First-principles data

- 1T-chromium ditelluride: rev-vdW-DF2 volume per atom 25.2 Å3/atom
- Cr3AsO7 (R3m): PBE+U volume per atom 12.7 Å3/atom